At the r2SCAN level, monoclinic Pd3SnO8 in Pm, No. 6 (elements: metals) shows a ΔE for the lowest-energy site swap of two unlike atoms of -0.06 eV.